DFT results

formula & space group & case & method & remark & result \\
\hline
bare W(110) & - & one impact of a neutral 50 eV Ar atom, incident along the normal, aimed at a point 0.1 Å from the highest W atom, on a line that passes 0.10 Å from W at the top and 1.48 Å from W 2.1 Å below the top, slab at 0 K, depths below the host's highest atom, negative above it & r2SCAN molecular dynamics & one trajectory, not a mean & ΔPE at 0.8 fs -0.03 eV; ΔPE at 5 fs -0.03 eV; ΔPE at 9.2 fs 0.09 eV; ΔPE at 13.4 fs 0.95 eV; ΔPE at 17.7 fs 11.16 eV; ΔPE at 21.8 fs 41.95 eV \\
amorphous InGaZnO$_4$ with a low mass density of 5.53 g cm⁻³ & - & O atom (bonded to 4 In; 3.16 Å from the defect) at interstitial H (charge -1; as H on metal; nearest metals In at 1.8 Å, In at 2.3 Å, Ga at 3.2 Å, Zn at 3.5 Å and Ga at 3.5 Å) & HSE06 on r2SCAN geometries & such values missed their lab check; a learned potential made the glass; usually not the lowest form at this charge & ¹⁷O quadrupolar coupling constant C_Q 2.87 MHz \\
a-HfO$_2$ with an OH site density of 6.7 sites/nm² & - & reaction [C2H5O]* + Ru(tmm)(CO)3 → [C2H5O]Ru(tmm)(CO)2* + CO (Ru(tmm)(CO)3 = tricarbonyl(trimethylenemethane)ruthenium) at a full inhibitor layer of ethanol (bound by EtOH + OH* → C2H5O* + H2O; 5.9 per nm²), less one molecule per cell,, 1.19 nm² supercell & HSE06-D3(BJ)//r2SCAN+rVV10 & not checked against measurements; a higher saddle may lie on the way; from a constrained structure, not a true saddle; one patch of a glass that a learned potential made; the constraint may raise the top & apparent activation energy relative to the separated reactants 2.78 eV; transition-state energy relative to the adsorbed state 3.47 eV \\
hexagonal TaN & P$\bar{6}$2m, hexagonal & hydrogen trapped by the tantalum vacancy, lowest-energy Ta site, H coordinated by 3 Ta and 6 N, vacancy formation energy included, H referenced to H$_2$ gas and Ta to the pure element & PBEsol on rescaled r2SCAN geometries & not checked against measurements & solution energy without ZPE correction 2.81 eV; impurity solution energy after r2SCAN zero-point correction 2.92 eV \\